Calculated properties

[PBEsol] Si: the Si(001) surface with 1 Br, 1 Cl and 2 H added, structure 6870ba: relative energy (starting structure = 0) = -1.28 eV